Relaxed structures from a DFT study of interstitial O near the interface of amorphous Al2O3 on bixbyite In2O3(001)

They can include metastable forms and reference structures, such as a clean host or a free molecule. Learned potentials proposed many of the starting structures, and made any amorphous part.

A periodic cell (Al44In48O139), relaxed in r2SCAN:
231
Lattice="10.1571 0 0 0 10.1571 0 0 0 26.5713" pbc="T T T"
O 9.685 3.114 0.067
O 2.008 4.561 0.204
O 3.881 9.388 0.342
O 6.23 3.787 0.724
In 0.11 4.94 1.014
In 2.601 7.759 0.963
In 7.586 7.684 1.145
In 0.197 9.789 1.077
In 7.991 2.571 1.217
In 2.717 2.8 1.176
In 5.098 5.524 1.185
In 5.272 0.531 1.268
O 1.156 6.411 2.148
O 6.305 9.056 2.126
O 9.344 1.171 2.17
O 4.129 4.044 2.272
O 3.911 6.827 2.365
O 1.692 9.144 2.432
O 3.648 1.325 2.533
O 8.763 4.124 2.479
O 6.69 6.295 2.496
O 9.051 8.608 2.468
O 1.357 3.598 2.637
O 6.507 1.657 2.669
In 2.595 5.205 3.343
In 7.821 0.064 3.364
In 9.99 2.676 3.713
In 0.455 7.737 3.667
In 5.497 7.738 3.671
In 4.903 2.669 3.75
In 2.65 0.148 3.99
In 7.751 5.207 4.018
O 1.347 1.696 4.849
O 6.424 3.663 4.824
O 9.07 6.787 4.802
O 3.988 8.714 4.762
O 8.736 1.254 4.888
O 3.633 4.126 4.931
O 1.699 6.341 4.896
O 6.769 9.159 4.87
O 6.299 6.42 5.237
O 1.234 9.101 5.215
O 4.087 1.325 5.275
O 9.184 4.024 5.26
In 0.143 0.486 6.237
In 2.683 2.693 6.244
In 7.761 2.686 6.23
In 5.204 4.888 6.243
In 0.128 5.572 6.233
In 2.655 7.771 6.222
In 7.732 7.755 6.221
In 5.212 9.958 6.212
O 6.321 1.355 7.185
O 1.253 4.043 7.215
O 4.085 6.436 7.202
O 9.166 9.108 7.181
O 3.626 9.203 7.549
O 1.706 1.276 7.593
O 6.789 4.121 7.563
O 8.718 6.354 7.565
O 6.396 8.744 7.631
O 9.103 1.724 7.654
O 4.013 3.66 7.691
O 1.321 6.812 7.655
In 7.74 0.162 8.406
In 2.671 5.244 8.441
In 0.487 2.703 8.771
In 5.567 2.705 8.784
In 4.85 7.793 8.757
In 9.94 7.787 8.768
In 2.672 0.17 9.114
In 7.756 5.249 9.101
O 6.409 6.834 9.845
O 6.789 1.288 9.945
O 4.008 1.741 9.938
O 9.111 3.675 9.877
O 1.321 8.765 9.891
O 8.715 9.22 9.943
O 1.704 4.134 9.993
O 3.625 6.388 9.973
O 6.361 4.073 10.316
O 9.185 6.443 10.339
O 4.084 9.16 10.322
O 1.246 1.373 10.364
In 5.189 0.544 11.328
In 7.787 2.725 11.282
In 0.137 4.894 11.31
In 5.248 5.625 11.29
In 2.676 7.832 11.303
In 7.723 7.803 11.288
In 0.113 10.006 11.307
In 2.671 2.695 11.351
O 4.13 4.055 12.174
O 6.279 9.149 12.232
O 1.232 6.446 12.342
O 9.182 1.389 12.379
O 6.419 1.833 12.626
O 6.802 6.381 12.62
O 8.756 4.136 12.658
O 4.026 6.898 12.692
O 9.094 8.778 12.651
O 1.681 9.21 12.661
O 1.362 3.669 12.77
O 3.618 1.333 12.853
In 7.674 0.155 13.42
In 2.73 5.293 13.392
In 4.929 2.781 13.838
In 0.409 7.758 13.808
In 9.988 2.757 13.935
In 5.506 7.773 13.938
In 7.885 5.338 14.17
In 2.546 0.103 14.279
O 3.881 4.328 14.826
O 8.934 7.005 14.898
O 6.976 8.992 14.871
O 4.149 9.092 15.008
O 1.071 1.461 15.107
O 6.732 3.606 15.068
O 8.684 1.153 15.192
O 5.798 1.296 15.177
O 2.119 6.326 15.236
O 6.115 6.184 15.27
O 9.37 4.195 15.375
O 1.107 8.952 15.434
Al 7.259 2.034 15.776
Al 8 8.111 15.931
Al 4.765 0.214 16.066
Al 10.139 0.216 16.101
Al 6.013 4.751 16.241
O 3.341 1.225 16.314
Al 3.1 4.992 16.293
O 1.647 3.935 16.451
Al 1.725 7.37 16.657
Al 1.908 2.145 16.769
Al 0.089 4.814 16.762
O 9.129 9.094 16.912
O 4.641 4.106 17.153
O 0.189 6.544 17.243
O 7.05 7.648 17.333
O 7.477 4.896 17.363
O 0.602 1.132 17.549
O 7.338 2.105 17.538
O 5.649 9.992 17.508
O 3.045 6.268 17.581
O 1.445 8.592 17.978
Al 9.848 8.143 18.327
Al 8.026 3.512 18.409
O 9.797 3.995 18.381
Al 7.469 6.328 18.371
O 2.416 2.83 18.53
Al 5.872 8.438 18.458
Al 4.146 3.231 18.594
Al 6.531 0.874 18.695
O 4.189 8.237 18.933
O 5.937 6.501 19.196
Al 0.724 0.726 19.285
Al 3.804 6.429 19.285
Al 2.582 8.774 19.289
O 4.995 1.823 19.364
O 8.777 6.983 19.406
Al 1.096 3.602 19.487
O 6.832 9.424 19.556
O 9.734 9.524 19.619
O 6.894 3.917 19.676
O 4.195 4.593 19.703
O 2.42 0.295 19.771
O 7.699 1.455 20.011
O 2.191 7.258 20.085
O 0.269 2.191 20.214
Al 5.899 5.285 20.571
O 1.823 4.725 20.652
Al 8.216 9.875 20.651
Al 3.932 1.01 20.765
Al 6.506 2.569 20.9
O 4.391 6.366 21.179
Al 8.506 6.838 21.216
Al 1.555 6.334 21.425
O 3.096 2.43 21.529
Al 3.633 4.22 21.498
O 7.269 5.718 21.626
O 5.558 1.203 21.708
Al 9.336 2.298 21.663
O 3.723 9.486 21.747
O 5.449 3.93 21.752
O 7.858 8.414 21.79
O 10.006 6.185 21.927
O 9.155 0.553 22.031
O 7.798 2.996 22.064
Al 4.011 7.733 22.205
O 0.252 3.393 22.6
O 2.36 7.306 22.724
O 1.48 0.928 22.962
Al 1.936 2.799 22.951
Al 6.9 4.244 23.045
O 2.865 4.447 23.104
Al 2.922 10.115 23.186
Al 9.967 4.993 23.346
Al 10.147 0.045 23.4
Al 6.928 8.32 23.351
Al 5.7 1.172 23.455
O 5.203 7.809 23.516
O 0.109 8.537 23.933
O 6.106 5.465 24.046
O 6.892 10.04 23.99
O 4.09 0.878 24.109
O 6.107 2.728 24.105
O 8.423 4.722 24.06
O 7.935 7.401 24.438
O 0.9 5.829 24.479
Al 1.751 7.605 24.467
O 2.528 9.246 24.613
O 1.748 2.994 24.724
O 9.486 1.024 24.78
Al 4.876 6.374 24.87
Al 2.483 4.79 25.035
Al 7.489 5.779 25.226
O 3.158 6.71 25.296
Al 7.911 0.362 25.384
Al 9.438 7.784 25.396
Al 0.503 2.147 25.607
O 4.318 4.586 25.622
Al 3.232 0.385 25.741
Al 5.405 3.161 25.666
O 7.116 4.067 26.1
O 6.05 6.712 26.279
O 0.888 8.034 26.298
O 8.603 9.161 26.325
O 4.233 1.915 26.428
O 6.928 1.238 26.499
O 8.826 6.35 26.51
O 1.599 1.04 26.551

A periodic cell (Al44In48O139, charge +2), relaxed in r2SCAN:
231
Lattice="10.1571 0 0 0 10.1571 0 0 0 26.5713" pbc="T T T"
O 2.239 4.535 0.08
O 3.936 9.339 0.275
In 0.327 4.979 0.983
In 2.659 7.752 0.999
In 0.256 9.811 1.046
In 8.171 2.811 1.052
In 2.789 2.793 1.164
In 5.364 5.4 1.246
In 7.684 7.714 1.212
In 5.231 0.46 1.331
O 9.325 1.241 2.037
O 1.285 6.452 2.115
O 6.372 9.049 2.114
O 4.181 4.071 2.219
O 6.476 2.688 2.276
O 4.06 6.805 2.311
O 8.951 4.24 2.439
O 1.755 9.177 2.405
O 3.669 1.351 2.538
O 6.815 6.282 2.498
O 9.168 8.632 2.457
O 1.439 3.646 2.561
O 6.383 1.364 2.949
In 2.699 5.26 3.336
In 8.001 0.017 3.407
In 10.06 2.73 3.688
In 0.538 7.747 3.693
In 5.549 7.74 3.692
In 4.839 2.752 3.842
In 2.684 0.176 4.022
In 7.825 5.189 4.044
O 4.033 8.738 4.745
O 8.824 1.294 4.846
O 1.391 1.747 4.826
O 9.127 6.808 4.786
O 6.835 9.161 4.847
O 6.446 3.677 4.862
O 3.647 4.181 4.939
O 1.758 6.371 4.875
O 9.234 4.033 5.247
O 6.353 6.424 5.217
O 1.277 9.135 5.205
O 4.09 1.348 5.301
In 7.796 2.701 6.245
In 0.17 5.595 6.246
In 2.703 7.797 6.243
In 7.778 7.764 6.236
In 5.255 9.979 6.216
In 0.186 0.515 6.253
In 2.699 2.72 6.287
In 5.26 4.922 6.289
O 6.359 1.37 7.173
O 1.278 4.064 7.223
O 4.123 6.462 7.204
O 9.205 9.127 7.169
O 3.662 9.233 7.543
O 1.728 1.293 7.595
O 9.135 1.742 7.64
O 6.832 4.134 7.578
O 8.753 6.361 7.558
O 1.355 6.836 7.641
O 6.427 8.756 7.615
O 4.049 3.687 7.688
In 7.77 0.174 8.414
In 2.698 5.265 8.462
In 0.505 2.72 8.794
In 5.593 2.717 8.801
In 4.882 7.818 8.774
In 9.969 7.8 8.778
In 2.694 0.184 9.127
In 7.786 5.263 9.121
O 6.434 6.845 9.84
O 6.809 1.298 9.941
O 4.024 1.758 9.939
O 9.128 3.682 9.886
O 1.345 8.778 9.892
O 8.739 9.227 9.939
O 1.724 4.147 10
O 3.65 6.407 9.975
O 6.377 4.083 10.323
O 9.212 6.454 10.337
O 4.101 9.172 10.324
O 1.262 1.382 10.366
In 5.204 0.554 11.335
In 7.801 2.733 11.297
In 0.155 4.903 11.327
In 5.264 5.632 11.299
In 2.688 7.844 11.314
In 7.738 7.811 11.292
In 0.127 10.016 11.319
In 2.684 2.703 11.366
O 4.14 4.065 12.191
O 6.29 9.154 12.233
O 9.194 1.395 12.389
O 1.246 6.456 12.351
O 6.429 1.834 12.63
O 6.814 6.387 12.615
O 8.773 4.143 12.662
O 4.034 6.906 12.694
O 9.1 8.786 12.655
O 1.681 9.213 12.673
O 1.382 3.678 12.791
O 3.621 1.338 12.86
In 7.682 0.156 13.431
In 2.747 5.307 13.406
In 4.933 2.785 13.837
In 0.402 7.757 13.814
In 9.995 2.758 13.94
In 5.509 7.79 13.931
In 7.889 5.342 14.17
In 2.542 0.102 14.285
O 3.947 4.394 14.855
O 8.932 7.005 14.912
O 6.965 9.005 14.886
O 6.718 3.611 15.048
O 4.14 9.095 15.014
O 1.061 1.444 15.118
O 8.675 1.15 15.208
O 5.79 1.305 15.191
O 6.144 6.223 15.272
O 2.085 6.309 15.257
O 9.349 4.178 15.385
O 1.098 8.932 15.463
Al 7.253 2.048 15.773
Al 7.96 8.088 15.942
Al 4.757 0.217 16.068
Al 10.111 0.196 16.111
Al 5.94 4.757 16.18
O 3.338 1.233 16.33
Al 3.073 5 16.304
O 1.636 3.923 16.463
Al 1.686 7.382 16.657
Al 1.886 2.124 16.761
Al 0.074 4.81 16.755
O 9.098 9.071 16.931
O 4.614 4.115 17.169
O 7.404 4.893 17.35
O 0.159 6.533 17.27
O 7.004 7.654 17.364
O 7.309 2.108 17.546
O 5.607 9.994 17.536
O 0.582 1.112 17.557
O 3.014 6.272 17.601
O 1.406 8.569 18.019
Al 9.808 8.105 18.336
Al 7.978 3.536 18.387
O 9.754 3.976 18.367
Al 7.399 6.309 18.37
O 2.392 2.794 18.539
Al 5.83 8.446 18.48
Al 4.113 3.216 18.576
Al 6.532 0.866 18.684
O 4.157 8.222 18.992
Al 0.704 0.694 19.281
Al 3.772 6.409 19.285
O 5.901 6.496 19.256
Al 2.538 8.739 19.325
O 5.005 1.849 19.396
Al 1.043 3.569 19.444
O 8.708 6.922 19.44
O 6.8 9.426 19.58
O 9.708 9.495 19.639
O 6.892 3.954 19.71
O 4.162 4.569 19.706
O 2.401 0.271 19.796
O 7.699 1.453 20.022
O 0.254 2.163 20.229
O 2.168 7.232 20.162
O 1.749 4.683 20.623
Al 5.845 5.268 20.601
Al 8.199 9.848 20.643
Al 3.901 0.997 20.746
Al 6.45 2.547 20.853
O 4.332 6.3 21.224
Al 8.422 6.769 21.231
O 3.063 2.411 21.541
Al 3.562 4.22 21.452
Al 1.489 6.258 21.469
Al 9.245 2.268 21.608
O 5.532 1.174 21.703
O 5.379 3.888 21.779
O 7.118 5.736 21.808
O 7.858 8.378 21.797
O 3.704 9.464 21.772
O 7.738 3.008 22.029
O 9.91 6.108 21.968
O 9.086 0.539 22.054
Al 3.92 7.707 22.166
O 0.116 3.348 22.664
O 2.287 7.29 22.761
Al 1.84 2.79 22.864
O 1.439 0.903 22.964
Al 6.786 4.141 23.04
O 2.704 4.513 23.002
Al 2.903 10.127 23.183
Al 6.975 8.302 23.341
Al 10.101 0.035 23.394
Al 5.715 1.12 23.426
Al 9.788 4.949 23.392
O 5.226 7.784 23.47
O 0.031 8.525 23.952
O 6.893 9.995 24.022
O 4.113 0.852 24.123
O 6.267 2.632 24.113
O 8.174 4.724 24.123
O 5.476 5.147 24.299
O 0.781 5.777 24.509
O 7.828 7.284 24.484
Al 1.689 7.609 24.484
O 1.819 2.96 24.643
O 2.53 9.224 24.607
O 9.494 1.018 24.814
Al 2.417 4.777 24.858
Al 4.853 6.774 24.901
O 4.569 4.338 25.194
O 3.147 6.631 25.248
Al 7.905 0.386 25.398
Al 9.38 7.753 25.396
Al 0.57 2.144 25.534
Al 7.46 5.674 25.48
Al 3.261 0.372 25.717
Al 5.72 2.874 25.763
O 6.008 6.741 26.274
O 0.885 7.999 26.283
O 8.569 9.16 26.325
O 6.913 1.406 26.433
O 9.79 3.291 26.432
O 1.655 1.059 26.52
O 4.331 1.899 26.472
O 6.772 4.19 26.547
O 8.825 6.331 26.562

A periodic cell (Al44In48O139, charge +2), relaxed in r2SCAN:
231
Lattice="10.1571 0 0 0 10.1571 0 0 0 26.5713" pbc="T T T"
O 9.725 3.083 0.04
O 6.637 4.079 0.047
O 8.693 5.532 0.045
O 2.225 4.486 0.1
O 9.111 6.886 0.328
O 3.955 9.328 0.282
In 2.624 7.744 1.005
In 0.334 4.783 1.098
In 0.236 9.878 1.133
In 7.985 2.726 1.214
In 2.799 2.761 1.189
In 5.23 0.532 1.322
In 5.388 5.415 1.282
In 7.578 7.903 1.278
O 1.261 6.395 2.117
O 9.336 1.269 2.151
O 4.292 3.981 2.209
O 6.264 9.142 2.22
O 4.038 6.769 2.325
O 1.743 9.149 2.429
O 8.852 4.128 2.544
O 6.819 6.352 2.519
O 9.096 8.748 2.546
O 3.663 1.314 2.559
O 6.529 1.746 2.581
O 1.46 3.61 2.62
In 7.847 0.175 3.429
In 2.726 5.239 3.354
In 0.5 7.744 3.676
In 5.519 7.737 3.743
In 4.959 2.668 3.804
In 10.041 2.703 3.753
In 2.677 0.15 4.043
In 7.838 5.23 4.084
O 6.49 3.679 4.83
O 9.125 6.82 4.81
O 4.007 8.722 4.774
O 8.783 1.307 4.918
O 1.391 1.721 4.851
O 3.7 4.133 4.903
O 1.752 6.359 4.873
O 6.799 9.192 4.882
O 6.353 6.431 5.246
O 1.26 9.117 5.22
O 4.126 1.334 5.283
O 9.248 4.049 5.297
In 7.78 7.787 6.25
In 0.183 0.502 6.274
In 2.72 2.711 6.269
In 7.811 2.721 6.287
In 5.254 4.906 6.276
In 0.182 5.6 6.266
In 2.684 7.785 6.252
In 5.246 9.977 6.257
O 6.359 1.38 7.194
O 1.303 4.058 7.222
O 4.12 6.45 7.202
O 9.203 9.128 7.194
O 1.744 1.292 7.596
O 6.823 4.146 7.577
O 8.751 6.369 7.568
O 6.428 8.759 7.643
O 3.654 9.221 7.556
O 9.145 1.736 7.674
O 4.056 3.676 7.681
O 1.355 6.829 7.662
In 7.77 0.179 8.434
In 2.708 5.255 8.464
In 0.519 2.722 8.797
In 5.59 2.717 8.81
In 4.878 7.808 8.781
In 9.966 7.798 8.794
In 2.694 0.182 9.135
In 7.785 5.268 9.125
O 6.433 6.843 9.848
O 4.024 1.758 9.945
O 9.131 3.687 9.884
O 1.344 8.778 9.898
O 6.807 1.3 9.955
O 1.728 4.146 10.005
O 3.651 6.402 9.978
O 8.738 9.227 9.954
O 6.378 4.084 10.323
O 9.209 6.455 10.348
O 4.1 9.171 10.33
O 1.264 1.381 10.371
In 5.202 0.554 11.341
In 7.803 2.735 11.298
In 0.154 4.903 11.327
In 5.265 5.631 11.303
In 2.687 7.843 11.316
In 7.736 7.811 11.3
In 0.127 10.017 11.324
In 2.683 2.701 11.37
O 4.14 4.064 12.191
O 6.288 9.153 12.236
O 1.245 6.456 12.349
O 9.194 1.397 12.387
O 6.43 1.836 12.633
O 6.813 6.387 12.618
O 8.773 4.145 12.661
O 4.033 6.906 12.695
O 9.099 8.787 12.662
O 1.681 9.212 12.674
O 1.381 3.679 12.792
O 3.62 1.338 12.862
In 7.681 0.158 13.428
In 2.745 5.308 13.404
In 4.93 2.786 13.836
In 0.402 7.754 13.815
In 9.993 2.76 13.938
In 5.506 7.793 13.931
In 7.887 5.343 14.169
In 2.54 0.103 14.285
O 3.942 4.396 14.853
O 8.929 7.006 14.911
O 6.961 9.009 14.884
O 6.712 3.615 15.041
O 4.135 9.094 15.013
O 1.06 1.446 15.113
O 8.673 1.154 15.201
O 5.784 1.306 15.189
O 6.139 6.226 15.269
O 2.079 6.314 15.252
O 9.344 4.178 15.382
O 1.095 8.935 15.461
Al 7.249 2.05 15.761
Al 7.959 8.092 15.937
Al 4.753 0.216 16.066
Al 10.109 0.199 16.105
Al 5.936 4.76 16.174
O 3.336 1.234 16.329
Al 3.068 5.004 16.3
O 1.631 3.927 16.458
Al 1.682 7.386 16.654
Al 1.883 2.128 16.756
Al 0.069 4.814 16.75
O 9.094 9.077 16.925
O 4.61 4.125 17.165
O 7.404 4.894 17.338
O 0.154 6.537 17.265
O 7.006 7.656 17.359
O 7.303 2.108 17.531
O 5.603 9.983 17.531
O 0.578 1.117 17.55
O 3.003 6.274 17.597
O 1.401 8.575 18.014
Al 9.804 8.107 18.328
Al 7.973 3.533 18.374
O 9.749 3.982 18.362
Al 7.399 6.308 18.36
O 2.391 2.801 18.532
Al 5.824 8.433 18.479
Al 4.11 3.226 18.568
Al 6.533 0.855 18.666
O 4.147 8.221 18.984
O 5.897 6.502 19.242
Al 0.696 0.694 19.27
Al 3.752 6.414 19.283
Al 2.53 8.741 19.322
O 5.001 1.855 19.38
Al 1.043 3.576 19.436
O 8.705 6.924 19.433
O 6.793 9.415 19.58
O 9.702 9.492 19.631
O 6.875 3.955 19.687
O 4.152 4.579 19.701
O 2.394 0.273 19.79
O 7.691 1.448 19.988
O 0.251 2.167 20.21
O 2.153 7.233 20.152
O 1.747 4.688 20.621
Al 5.832 5.273 20.583
Al 8.192 9.844 20.635
Al 3.893 1.002 20.726
Al 6.435 2.538 20.814
O 4.334 6.314 21.219
Al 8.419 6.77 21.221
Al 3.549 4.216 21.449
O 3.055 2.412 21.532
Al 1.484 6.264 21.466
Al 9.244 2.283 21.582
O 5.525 1.171 21.675
O 5.368 3.891 21.763
O 7.114 5.731 21.783
O 7.864 8.37 21.82
O 3.714 9.46 21.76
O 9.085 0.552 22.014
O 7.723 2.99 21.988
O 9.906 6.123 21.968
Al 3.936 7.71 22.182
O 0.102 3.373 22.628
O 2.299 7.275 22.76
O 1.452 0.92 22.945
Al 1.82 2.803 22.865
Al 6.78 4.12 22.986
O 2.702 4.498 23.011
Al 2.92 10.154 23.158
Al 10.105 0.077 23.351
Al 5.716 1.108 23.395
Al 9.775 4.965 23.394
Al 7.015 8.28 23.387
O 5.253 7.768 23.496
O 0.039 8.577 23.919
O 6.904 9.997 24.006
O 4.121 0.871 24.113
O 6.255 2.628 24.079
O 8.136 4.7 24.067
O 5.513 5.158 24.332
O 0.776 5.788 24.511
Al 1.699 7.622 24.478
O 1.734 2.984 24.647
O 7.882 7.277 24.583
O 2.589 9.207 24.555
O 9.482 1.073 24.731
Al 2.373 4.775 24.87
Al 4.832 6.789 24.932
O 4.551 4.34 25.168
O 3.133 6.621 25.272
Al 7.904 0.488 25.35
Al 7.337 5.576 25.416
Al 9.411 7.954 25.412
Al 0.54 2.122 25.57
Al 3.255 0.336 25.712
Al 5.647 2.845 25.718
O 0.96 8.158 26.238
O 6.02 6.73 26.289
O 8.575 9.323 26.34
O 6.852 1.427 26.389
O 4.274 1.892 26.447
O 1.655 1.034 26.517

A periodic cell (Al44In48O139, charge +1, net moment 1 μB), relaxed in r2SCAN:
231
Lattice="10.1571 0 0 0 10.1571 0 0 0 26.5713" pbc="T T T"
O 6.725 4.137 0.02
O 2.133 4.543 0.144
O 3.904 9.349 0.33
In 0.215 4.968 0.998
In 2.641 7.742 0.99
In 0.22 9.787 1.045
In 8.06 2.749 1.053
In 7.606 7.7 1.134
In 2.754 2.78 1.177
In 5.299 5.385 1.172
In 5.241 0.5 1.336
O 9.269 1.201 2.063
O 1.232 6.425 2.121
O 6.371 9.09 2.1
O 6.317 2.252 2.229
O 4.174 4.042 2.234
O 4.015 6.781 2.305
O 9.126 8.572 2.43
O 1.712 9.155 2.418
O 8.841 4.167 2.451
O 6.759 6.289 2.481
O 3.646 1.33 2.561
O 1.389 3.623 2.584
In 2.662 5.239 3.316
O 6.377 1.312 3.399
In 7.995 10.109 3.415
In 10.011 2.688 3.681
In 0.506 7.727 3.679
In 5.525 7.732 3.658
In 4.786 2.732 3.862
In 2.653 0.156 4.02
In 7.783 5.204 4.029
O 4.013 8.72 4.74
O 1.361 1.73 4.831
O 6.412 3.701 4.829
O 9.101 6.794 4.793
O 8.821 1.242 4.874
O 1.731 6.352 4.874
O 6.814 9.115 4.863
O 3.603 4.173 4.95
O 9.198 4.019 5.238
O 6.317 6.423 5.221
O 1.251 9.111 5.213
O 4.032 1.329 5.34
In 7.76 2.677 6.202
In 0.144 5.575 6.231
In 7.747 7.743 6.241
In 2.679 7.778 6.23
In 5.233 9.962 6.197
In 0.166 0.496 6.257
In 2.659 2.709 6.286
In 5.23 4.914 6.272
O 6.335 1.357 7.162
O 1.245 4.052 7.23
O 4.099 6.449 7.208
O 9.182 9.109 7.18
O 3.638 9.214 7.542
O 1.696 1.281 7.608
O 9.101 1.736 7.643
O 6.806 4.116 7.562
O 8.732 6.345 7.561
O 1.332 6.819 7.641
O 6.404 8.752 7.626
O 4.021 3.679 7.69
In 7.75 0.168 8.406
In 2.675 5.256 8.456
In 0.475 2.706 8.791
In 5.574 2.707 8.783
In 4.86 7.809 8.767
In 9.95 7.789 8.773
In 2.678 0.172 9.12
In 7.763 5.248 9.108
O 6.416 6.837 9.84
O 6.79 1.292 9.938
O 4.009 1.748 9.934
O 9.108 3.678 9.889
O 1.327 8.768 9.892
O 8.721 9.223 9.941
O 1.704 4.139 9.998
O 3.63 6.398 9.976
O 6.359 4.076 10.315
O 9.191 6.446 10.336
O 4.086 9.166 10.324
O 1.247 1.375 10.369
In 5.19 0.55 11.33
In 7.783 2.728 11.291
In 0.138 4.899 11.321
In 5.25 5.628 11.294
In 2.676 7.838 11.311
In 7.724 7.806 11.288
In 0.113 10.009 11.314
In 2.672 2.699 11.357
O 4.129 4.059 12.181
O 6.279 9.152 12.234
O 1.232 6.451 12.348
O 9.18 1.392 12.385
O 6.416 1.834 12.629
O 6.803 6.385 12.619
O 8.757 4.139 12.662
O 4.025 6.902 12.695
O 9.091 8.781 12.654
O 1.677 9.212 12.668
O 1.365 3.673 12.779
O 3.616 1.336 12.856
In 7.672 0.157 13.427
In 2.732 5.298 13.398
In 4.926 2.784 13.84
In 0.401 7.759 13.811
In 9.986 2.759 13.939
In 5.503 7.782 13.936
In 7.884 5.343 14.171
In 2.542 0.104 14.282
O 3.901 4.353 14.838
O 8.931 7.007 14.908
O 6.967 8.999 14.881
O 4.143 9.097 15.015
O 1.066 1.456 15.113
O 6.725 3.611 15.062
O 8.678 1.155 15.203
O 5.795 1.303 15.186
O 2.104 6.321 15.246
O 6.124 6.203 15.275
O 9.359 4.191 15.383
O 1.101 8.945 15.447
Al 7.256 2.044 15.779
Al 7.981 8.105 15.938
Al 4.76 0.219 16.071
Al 10.127 0.211 16.107
Al 5.986 4.757 16.22
O 3.34 1.234 16.326
Al 3.088 5 16.297
O 1.642 3.935 16.46
Al 1.708 7.381 16.654
Al 1.897 2.141 16.765
Al 0.083 4.817 16.761
O 9.115 9.088 16.923
O 4.629 4.116 17.161
O 0.177 6.544 17.258
O 7.446 4.898 17.363
O 7.031 7.656 17.352
O 7.323 2.116 17.547
O 5.63 10 17.526
O 0.593 1.129 17.554
O 3.033 6.274 17.591
O 1.43 8.588 17.993
Al 9.834 8.129 18.33
Al 8.008 3.529 18.408
O 9.781 3.994 18.38
Al 7.441 6.324 18.374
O 2.405 2.82 18.538
Al 5.858 8.45 18.473
Al 4.13 3.231 18.586
Al 6.53 0.882 18.696
O 4.179 8.233 18.965
O 5.93 6.508 19.235
Al 0.72 0.721 19.284
Al 3.791 6.423 19.285
Al 2.564 8.763 19.3
O 5.003 1.845 19.381
O 8.751 6.955 19.426
Al 1.074 3.594 19.473
O 6.822 9.437 19.572
O 9.728 9.518 19.626
O 6.908 3.954 19.707
O 4.184 4.587 19.706
O 2.416 0.289 19.78
O 7.702 1.469 20.022
O 2.179 7.252 20.116
O 0.264 2.185 20.226
O 1.794 4.71 20.65
Al 5.879 5.291 20.598
Al 8.22 9.874 20.644
Al 3.921 1.011 20.756
Al 6.487 2.575 20.891
O 4.366 6.343 21.2
Al 8.473 6.806 21.226
Al 1.517 6.308 21.44
O 3.084 2.423 21.532
Al 3.604 4.224 21.478
Al 9.293 2.295 21.645
O 5.548 1.203 21.709
O 7.19 5.751 21.744
O 5.419 3.926 21.775
O 7.883 8.406 21.784
O 3.719 9.485 21.759
O 9.132 0.555 22.042
O 9.96 6.141 21.952
O 7.771 3.018 22.064
Al 3.966 7.732 22.173
O 0.198 3.371 22.637
O 2.326 7.302 22.732
Al 1.902 2.79 22.912
O 1.473 0.908 22.969
Al 6.835 4.218 23.071
O 2.817 4.462 23.07
Al 2.925 10.118 23.195
Al 6.982 8.319 23.328
Al 10.134 0.034 23.394
Al 5.718 1.153 23.442
Al 9.884 4.965 23.382
O 5.232 7.826 23.468
O 0.073 8.524 23.94
O 6.911 10.021 23.983
O 4.117 0.855 24.13
O 6.181 2.697 24.113
O 8.321 4.694 24.121
O 5.916 5.334 24.237
O 7.872 7.316 24.45
O 0.859 5.798 24.492
Al 1.73 7.584 24.475
O 2.545 9.217 24.614
O 1.798 2.962 24.688
O 9.5 1.019 24.794
Al 4.923 6.665 24.849
Al 2.494 4.765 24.934
O 3.197 6.636 25.225
Al 7.911 0.378 25.376
Al 7.424 5.67 25.362
Al 9.403 7.738 25.378
Al 0.544 2.141 25.564
O 4.315 4.349 25.605
Al 3.253 0.359 25.742
Al 5.565 2.973 25.731
O 6.019 6.79 26.297
O 0.895 7.981 26.28
O 8.587 9.153 26.303
O 6.893 1.366 26.385
O 1.62 1.039 26.54
O 4.277 1.862 26.48
O 9.744 3.232 26.502
O 8.804 6.31 26.526
